Simulation summary

| Formula | Case | Functional | Remark | ETS relative to the separated reactants [eV] | ETS − EIS, with the adsorbed state as initial state (IS) [eV] |
|---|---|---|---|---|---|
| methyl-functionalized amorphous SiO2 (model of SiOCH) with 2.8 Si-CH3/nm² and 1.4 OH/nm² | reaction O-[C4H12NSi]* + RuCp2 → O-Ru(C5H5)* + [C4H12NSi]C5H5 (RuCp2 = bis(cyclopentadienyl)ruthenium) at a full inhibitor layer of bis(dimethylamino)dimethylsilane (bound by SiMe2(NMe2)2 + H* → SiC4H12N* + C2H7N; 0.7 per nm²), simulation cell cross-section 1.45 nm² | ωB97M-V//r2SCAN+rVV10 | not checked against measurements; a higher saddle may lie on the way; one patch of a glass that a learned potential made; the slab may have a lower form | 3.12 | 3.81 |